Relaxed structures from a DFT study of Au on Ga's site at the As core of the perfect 60° dislocation in GaAs (F-43m)

They can include metastable forms and reference structures, such as a clean host or a free molecule. Learned potentials proposed many of the starting structures, and made any amorphous part.

The host after the guest has left (288 As and 288 Ga atoms), relaxed in r2SCAN:
576
Lattice="18.9511 -19.7375 -0.8986 22.6495 19.7375 0.508 0 0 16.0337" pbc="T T T"
As 24.831 -0.43 -0.209
As 23.021 -3.706 0.03
Ga 18.341 -2.879 0.016
Ga 25.326 -2.867 0.029
As 16.1 -3.746 0.1
As 20.646 -16.858 0.194
Ga 23.025 -16.019 0.192
As 23.19 -13.552 0.229
As 25.607 -10.266 0.235
Ga 20.931 -9.451 0.224
As 20.878 -6.99 0.172
As 27.958 -6.915 0.217
Ga 16.268 -6.19 0.225
Ga 23.184 -6.17 0.151
As 30.337 -3.432 0.195
Ga 16.128 -16.039 0.258
As 16.281 -13.586 0.319
Ga 25.552 -12.755 0.254
Ga 18.583 -12.739 0.259
As 18.626 -10.283 0.265
Ga 27.953 -9.434 0.284
Ga 30.299 -5.988 0.28
Ga 14.071 -9.479 0.373
As 14.012 -7.055 0.372
Ga 11.649 -3.026 0.401
As 11.155 -0.65 0.384
As 11.786 -10.285 0.499
Ga 32.875 -2.736 0.493
Ga 9.475 -6.37 0.604
As 40.418 -0.437 0.643
As 7.162 -7.048 0.71
As 9.472 -3.987 0.723
As 33.503 -0.315 0.733
Ga 35.913 0.448 0.685
As 36.464 2.87 0.829
Ga 5.169 -2.856 0.854
As 5.717 -0.44 1.039
Ga 8.153 0.329 1.012
Ga 1.185 0.445 1.016
Ga 32.141 3.972 1.002
Ga 34.447 7.046 0.951
As 8.827 2.747 1.129
As 29.906 3.112 1.14
As 32.134 6.361 1.052
Ga 27.564 7.078 1.235
As 27.524 9.497 1.249
Ga 29.816 10.282 1.152
Ga 11.357 3.461 1.302
As 11.316 6.01 1.271
Ga 13.653 6.929 1.343
As 13.657 9.45 1.285
Ga 22.974 10.284 1.347
Ga 25.331 13.59 1.327
Ga 25.448 3.746 1.415
As 18.408 6.158 1.418
As 25.316 6.19 1.352
Ga 20.714 6.987 1.407
As 20.67 9.447 1.376
Ga 16.002 10.275 1.354
As 23.027 12.74 1.371
As 16.061 12.763 1.355
Ga 18.421 13.559 1.393
As 18.616 16.022 1.45
As 25.501 16.042 1.401
As 16.26 2.842 1.491
As 23.214 2.863 1.514
Ga 18.561 3.693 1.509
Ga 20.99 16.864 1.451
As 14.462 -0.526 1.632
Ga 16.694 0.395 1.71
As 21.367 -0.437 1.779
As 28.278 -0.354 1.783
Ga 23.623 0.425 1.75
As 19.52 -3.713 2.042
Ga 21.797 -2.879 2.003
As 26.608 -3.653 2.076
Ga 14.935 -2.926 2.091
Ga 28.952 -2.767 2.13
Ga 30.272 0.909 2.071
As 17.206 -16.888 2.246
Ga 19.54 -16.022 2.209
Ga 22.042 -12.732 2.236
As 22.096 -10.266 2.23
Ga 24.425 -9.449 2.231
As 17.419 -7.007 2.231
As 24.391 -6.974 2.171
Ga 19.699 -6.169 2.166
Ga 26.717 -6.133 2.197
As 19.713 -13.563 2.255
Ga 15.185 -12.73 2.335
As 29.118 -10.318 2.306
Ga 17.485 -9.455 2.273
As 31.474 -6.885 2.314
As 15.202 -10.295 2.362
Ga 12.871 -6.268 2.396
As 12.752 -3.855 2.385
Ga 10.64 -9.518 2.527
Ga 33.852 -6.12 2.455
As 34.012 -3.635 2.503
As 10.613 -7.12 2.583
Ga 36.448 -2.861 2.562
Ga 6.072 -6.206 2.738
As 36.969 -0.432 2.677
Ga 39.352 0.418 2.661
As 6.154 -3.776 2.833
Ga 8.457 -3.093 2.769
Ga 32.576 0.734 2.782
Ga 35.467 3.792 2.854
As 35.542 6.215 2.934
As 9.033 -0.725 3.045
As 2.243 -0.416 3.011
Ga 4.611 0.444 3.019
As 33.176 3.089 2.974
As 5.202 2.865 3.087
Ga 7.652 3.622 3.131
Ga 30.999 7.118 3.08
As 30.966 9.519 3.135
Ga 28.763 3.907 3.162
As 7.759 6.116 3.159
As 28.72 6.314 3.221
As 12.668 2.706 3.348
Ga 10.138 6.888 3.255
As 24.112 9.457 3.343
Ga 12.486 10.321 3.269
Ga 26.394 10.307 3.269
As 26.423 12.742 3.315
As 26.601 2.916 3.425
As 14.878 6.124 3.37
As 21.883 6.162 3.416
Ga 17.206 6.968 3.408
Ga 24.162 7.009 3.36
As 17.178 9.445 3.366
Ga 19.507 10.265 3.38
As 19.567 12.73 3.394
Ga 21.896 13.564 3.385
As 22.088 16.021 3.445
Ga 24.421 16.888 3.417
Ga 13.147 0.239 3.518
As 19.767 2.86 3.539
Ga 14.988 3.638 3.452
Ga 22.041 3.706 3.502
Ga 20.157 0.414 3.743
Ga 27.046 0.501 3.733
As 17.895 -0.441 3.765
As 24.827 -0.43 3.795
As 23.017 -3.705 4.035
Ga 18.335 -2.877 4.025
Ga 25.323 -2.867 4.035
As 16.096 -3.745 4.115
As 20.646 -16.861 4.204
Ga 23.027 -16.027 4.2
As 23.192 -13.559 4.238
As 25.608 -10.274 4.243
Ga 20.93 -9.45 4.231
As 20.876 -6.989 4.177
As 27.959 -6.919 4.225
Ga 16.265 -6.188 4.236
Ga 23.182 -6.169 4.158
As 30.338 -3.433 4.204
Ga 16.129 -16.041 4.263
As 16.282 -13.589 4.32
Ga 25.556 -12.766 4.26
Ga 18.583 -12.739 4.266
As 18.626 -10.282 4.271
Ga 27.953 -9.439 4.29
Ga 30.3 -5.99 4.288
Ga 14.071 -9.484 4.381
As 14.012 -7.063 4.383
Ga 11.628 -3.023 4.403
As 11.103 -0.652 4.388
As 11.785 -10.285 4.51
Ga 32.876 -2.736 4.502
Ga 9.469 -6.365 4.614
As 7.158 -7.051 4.718
As 9.455 -3.986 4.737
As 40.421 -0.439 4.657
As 33.505 -0.316 4.741
Ga 35.916 0.446 4.694
As 36.465 2.868 4.837
Ga 5.149 -2.863 4.859
As 5.626 -0.439 5.021
Ga 8.022 0.295 5.006
Ga 1.189 0.442 5.033
Ga 32.141 3.972 5.01
Ga 34.446 7.047 4.96
As 8.798 2.713 5.127
As 29.906 3.111 5.148
As 32.134 6.36 5.06
Ga 27.563 7.077 5.243
Ga 29.813 10.281 5.161
Ga 11.337 3.42 5.309
As 11.312 5.985 5.28
As 13.654 9.443 5.293
As 27.522 9.496 5.257
Ga 25.324 13.586 5.335
Ga 25.447 3.745 5.423
As 18.404 6.152 5.426
As 25.315 6.19 5.36
Ga 13.645 6.918 5.35
Ga 20.71 6.983 5.416
As 20.666 9.443 5.384
Ga 15.998 10.271 5.362
Ga 22.971 10.28 5.354
As 23.021 12.736 5.379
As 16.06 12.76 5.364
Ga 18.42 13.557 5.401
As 25.486 16.036 5.407
As 16.248 2.833 5.499
As 23.213 2.862 5.521
Ga 18.551 3.686 5.517
As 18.616 16.021 5.459
Ga 20.99 16.862 5.461
As 14.409 -0.528 5.681
Ga 16.653 0.383 5.724
As 21.369 -0.437 5.781
As 28.276 -0.355 5.789
Ga 23.624 0.425 5.755
As 19.52 -3.713 6.049
Ga 21.796 -2.879 6.01
As 26.606 -3.654 6.082
Ga 14.925 -2.92 6.103
Ga 28.95 -2.768 6.137
Ga 30.272 0.906 6.074
Ga 19.541 -16.023 6.219
Ga 22.042 -12.733 6.243
As 22.094 -10.267 6.237
Ga 24.424 -9.451 6.236
As 17.422 -7.007 6.238
As 24.389 -6.975 6.177
Ga 19.7 -6.168 6.173
Ga 26.716 -6.135 6.203
As 17.204 -16.885 6.257
As 19.712 -13.564 6.263
Ga 15.189 -12.743 6.337
As 29.118 -10.32 6.313
Ga 17.486 -9.456 6.28
As 31.475 -6.886 6.322
As 15.21 -10.313 6.359
Ga 12.864 -6.275 6.4
As 12.744 -3.863 6.381
Ga 10.637 -9.516 6.537
Ga 33.852 -6.12 6.463
As 34.013 -3.635 6.512
As 10.604 -7.118 6.596
Ga 36.45 -2.861 6.572
Ga 6.069 -6.203 6.743
As 36.971 -0.431 6.687
Ga 39.355 0.42 6.675
As 6.154 -3.775 6.834
Ga 8.443 -3.029 6.763
Ga 32.575 0.732 6.789
Ga 35.467 3.789 6.861
As 35.543 6.211 6.941
As 9.061 -0.687 6.959
As 2.251 -0.416 7.033
As 33.175 3.087 6.982
Ga 4.623 0.436 7.051
As 5.202 2.86 7.1
Ga 7.657 3.61 7.129
Ga 30.997 7.116 7.088
As 30.964 9.517 7.143
Ga 28.762 3.905 7.169
As 7.76 6.106 7.169
As 28.719 6.312 7.229
Ga 10.137 6.885 7.255
Ga 12.486 10.32 7.275
Ga 26.392 10.307 7.277
As 26.422 12.742 7.322
As 12.666 2.668 7.369
As 26.6 2.915 7.432
As 14.876 6.12 7.377
As 21.883 6.162 7.424
Ga 17.204 6.967 7.415
Ga 24.162 7.009 7.368
As 17.177 9.444 7.374
As 24.111 9.457 7.351
Ga 19.506 10.265 7.388
As 19.567 12.73 7.402
Ga 21.896 13.563 7.394
Ga 24.42 16.888 7.429
As 19.768 2.861 7.545
Ga 14.977 3.63 7.46
Ga 22.041 3.707 7.509
As 22.087 16.021 7.456
Ga 13.192 0.199 7.674
Ga 20.165 0.414 7.745
Ga 27.046 0.5 7.741
As 17.907 -0.44 7.763
As 24.827 -0.431 7.802
As 23.017 -3.706 8.043
Ga 18.336 -2.875 8.033
Ga 25.323 -2.868 8.043
As 16.096 -3.74 8.122
As 20.648 -16.86 8.216
Ga 23.028 -16.026 8.208
As 23.191 -13.558 8.247
Ga 20.929 -9.45 8.239
As 20.875 -6.989 8.185
As 27.958 -6.918 8.231
Ga 16.268 -6.186 8.242
Ga 23.181 -6.169 8.166
As 30.337 -3.433 8.211
Ga 16.128 -16.038 8.275
As 16.28 -13.585 8.333
Ga 25.555 -12.766 8.265
Ga 18.582 -12.74 8.274
As 18.625 -10.283 8.279
As 25.607 -10.273 8.25
Ga 27.953 -9.438 8.295
Ga 30.299 -5.989 8.295
Ga 14.081 -9.515 8.376
As 14.031 -7.102 8.36
Ga 11.656 -3.092 8.432
As 11.786 -10.292 8.514
Ga 32.876 -2.736 8.51
As 11.12 -0.722 8.525
Ga 9.46 -6.355 8.626
As 7.153 -7.053 8.724
As 9.441 -3.969 8.728
As 40.427 -0.437 8.671
As 33.504 -0.316 8.749
Ga 35.915 0.447 8.702
As 36.464 2.869 8.846
Ga 5.155 -2.857 8.856
As 5.695 -0.445 9.041
Ga 8.134 0.288 8.976
Ga 32.14 3.969 9.018
Ga 34.445 7.041 8.966
Ga 1.199 0.441 9.052
As 8.819 2.72 9.141
As 32.132 6.357 9.068
As 29.904 3.11 9.156
Ga 29.811 10.279 9.169
Ga 11.338 3.449 9.296
As 11.317 6.002 9.288
Ga 27.562 7.075 9.251
As 13.657 9.448 9.301
As 27.52 9.494 9.265
Ga 25.327 13.588 9.342
Ga 25.447 3.745 9.431
As 18.409 6.161 9.433
As 25.314 6.189 9.368
Ga 13.653 6.926 9.354
Ga 20.715 6.988 9.423
As 20.669 9.448 9.392
Ga 16.002 10.275 9.369
Ga 22.973 10.283 9.362
As 23.024 12.739 9.388
As 16.062 12.763 9.372
Ga 18.423 13.559 9.411
As 25.491 16.039 9.416
As 16.264 2.838 9.503
As 23.213 2.862 9.528
Ga 18.561 3.696 9.523
As 18.619 16.023 9.47
Ga 20.994 16.864 9.473
Ga 16.736 0.393 9.75
As 14.506 -0.494 9.76
As 21.371 -0.437 9.79
As 28.275 -0.356 9.798
Ga 23.625 0.424 9.763
Ga 21.798 -2.878 10.018
As 19.522 -3.713 10.057
As 26.605 -3.654 10.09
Ga 14.939 -2.92 10.12
Ga 28.95 -2.768 10.145
Ga 30.27 0.906 10.083
Ga 19.54 -16.021 10.228
As 22.094 -10.266 10.245
Ga 24.424 -9.451 10.243
As 17.421 -7.009 10.245
As 24.389 -6.974 10.185
Ga 19.7 -6.168 10.182
Ga 26.716 -6.134 10.211
As 17.204 -16.884 10.266
As 19.712 -13.562 10.271
Ga 22.042 -12.732 10.251
As 29.118 -10.312 10.32
Ga 17.484 -9.457 10.288
As 31.475 -6.883 10.33
Ga 15.186 -12.734 10.352
As 15.204 -10.302 10.381
Ga 12.909 -6.367 10.392
As 12.807 -3.981 10.367
Ga 10.635 -9.525 10.54
Ga 33.853 -6.119 10.472
As 34.013 -3.634 10.521
As 10.616 -7.128 10.59
Ga 36.45 -2.86 10.58
As 36.969 -0.43 10.696
Ga 39.353 0.421 10.683
Ga 6.065 -6.216 10.752
As 6.128 -3.785 10.844
Ga 8.423 -3.101 10.776
Ga 32.573 0.733 10.796
Ga 35.466 3.791 10.87
As 35.542 6.212 10.95
As 2.282 -0.415 11.048
As 33.174 3.087 10.991
As 8.916 -0.7 11.087
Ga 4.669 0.435 11.059
As 5.211 2.865 11.109
Ga 7.657 3.62 11.13
Ga 30.997 7.113 11.096
As 30.962 9.512 11.15
As 11.311 -1.002 11.235
Ga 28.762 3.904 11.178
As 7.761 6.114 11.176
As 28.718 6.311 11.238
Ga 10.136 6.897 11.261
Ga 12.488 10.324 11.283
Ga 26.392 10.305 11.286
As 26.418 12.739 11.331
As 12.675 2.778 11.393
As 26.599 2.915 11.441
As 14.888 6.141 11.385
As 21.886 6.165 11.432
Ga 17.217 6.979 11.424
Ga 24.164 7.01 11.377
As 17.183 9.454 11.383
As 24.112 9.457 11.359
Ga 19.512 10.27 11.397
As 19.572 12.735 11.412
Ga 21.902 13.567 11.403
Ga 24.433 16.891 11.441
Ga 15.023 3.662 11.47
Ga 22.046 3.71 11.518
As 22.097 16.025 11.467
As 19.775 2.863 11.553
Ga 13.236 0.388 11.684
Ga 27.046 0.5 11.75
As 17.943 -0.442 11.791
As 24.827 -0.431 11.811
Ga 20.191 0.42 11.768
Ga 18.352 -2.879 12.05
As 16.114 -3.751 12.128
As 23.019 -3.706 12.051
Ga 25.324 -2.867 12.052
As 20.649 -16.858 12.223
Ga 23.03 -16.024 12.217
Ga 20.929 -9.45 12.247
As 20.876 -6.989 12.193
As 27.958 -6.916 12.24
Ga 23.182 -6.169 12.174
As 30.336 -3.432 12.22
Ga 16.126 -16.037 12.283
As 16.28 -13.584 12.343
As 23.191 -13.556 12.255
Ga 25.554 -12.762 12.274
Ga 18.582 -12.738 12.283
As 18.625 -10.282 12.288
As 25.607 -10.271 12.259
Ga 27.952 -9.435 12.305
Ga 16.272 -6.195 12.253
Ga 30.299 -5.988 12.304
Ga 14.078 -9.5 12.409
As 14.025 -7.084 12.413
Ga 11.652 -3.132 12.355
As 11.786 -10.289 12.522
Ga 32.874 -2.736 12.518
Ga 9.475 -6.375 12.623
As 7.16 -7.052 12.731
As 9.451 -3.988 12.734
As 40.429 -0.436 12.676
Ga 35.911 0.448 12.71
As 33.5 -0.315 12.758
Ga 5.177 -2.852 12.882
As 36.463 2.87 12.854
Ga 32.14 3.97 13.027
Ga 34.446 7.043 12.976
As 5.749 -0.43 13.068
Ga 1.202 0.443 13.053
Ga 8.178 0.391 13.109
As 32.133 6.358 13.077
As 8.837 2.788 13.162
As 29.904 3.111 13.165
Ga 29.814 10.278 13.177
As 11.317 6.037 13.301
Ga 27.564 7.076 13.26
As 13.66 9.455 13.31
As 27.522 9.496 13.274
Ga 11.368 3.507 13.352
Ga 25.449 3.746 13.44
As 18.412 6.162 13.442
As 25.316 6.191 13.377
Ga 13.662 6.937 13.368
Ga 20.718 6.99 13.433
As 20.672 9.45 13.402
Ga 16.005 10.279 13.379
Ga 22.977 10.286 13.372
As 23.029 12.742 13.398
As 16.063 12.766 13.381
Ga 18.424 13.561 13.419
Ga 25.334 13.593 13.354
As 25.506 16.047 13.431
As 16.271 2.849 13.517
As 23.216 2.863 13.538
Ga 18.572 3.698 13.533
As 18.62 16.024 13.477
Ga 20.995 16.866 13.48
As 14.475 -0.515 13.683
Ga 16.711 0.404 13.735
As 21.384 -0.438 13.808
As 28.275 -0.355 13.807
Ga 23.635 0.426 13.778
Ga 21.805 -2.88 14.031
As 19.531 -3.717 14.071
As 26.606 -3.653 14.1
Ga 14.938 -2.936 14.106
Ga 30.27 0.907 14.092
Ga 19.539 -16.019 14.234
As 24.39 -6.973 14.194
Ga 19.704 -6.172 14.194
Ga 26.716 -6.133 14.221
Ga 28.95 -2.767 14.154
As 17.203 -16.884 14.272
As 19.712 -13.56 14.279
Ga 22.041 -12.73 14.259
As 22.094 -10.264 14.253
As 29.117 -10.306 14.332
Ga 17.487 -9.458 14.299
Ga 24.424 -9.449 14.253
As 17.425 -7.011 14.257
As 31.475 -6.882 14.339
Ga 15.187 -12.737 14.364
As 15.208 -10.306 14.397
Ga 12.871 -6.26 14.417
As 12.746 -3.839 14.395
Ga 10.642 -9.519 14.549
Ga 33.853 -6.118 14.481
As 34.012 -3.634 14.529
As 10.614 -7.119 14.604
Ga 36.448 -2.86 14.587
As 36.966 -0.43 14.701
Ga 39.347 0.422 14.685
Ga 6.078 -6.206 14.761
Ga 8.471 -3.096 14.792
Ga 32.573 0.733 14.807
As 6.166 -3.773 14.859
Ga 35.466 3.791 14.879
As 2.279 -0.412 15.048
As 33.175 3.088 15
As 35.542 6.213 14.959
As 9.099 -0.734 15.067
Ga 4.664 0.438 15.069
As 5.21 2.869 15.119
Ga 30.999 7.118 15.105
Ga 7.654 3.639 15.166
Ga 28.764 3.907 15.188
As 7.759 6.127 15.19
As 28.721 6.314 15.247
As 30.967 9.519 15.159
Ga 10.136 6.908 15.284
Ga 12.488 10.326 15.294
Ga 26.396 10.309 15.295
As 26.428 12.745 15.34
As 12.683 2.725 15.381
As 14.885 6.134 15.396
As 21.886 6.164 15.442
Ga 17.213 6.975 15.433
Ga 24.164 7.011 15.386
As 17.182 9.451 15.392
As 24.115 9.46 15.368
Ga 19.511 10.269 15.406
As 19.571 12.734 15.42
Ga 21.901 13.567 15.411
Ga 24.431 16.893 15.448
As 26.601 2.917 15.451
Ga 15.005 3.651 15.478
Ga 22.046 3.709 15.527
As 22.096 16.024 15.473
Ga 13.188 0.264 15.563
As 19.773 2.862 15.564
As 17.914 -0.441 15.785
Ga 20.172 0.416 15.767
Ga 27.049 0.502 15.762
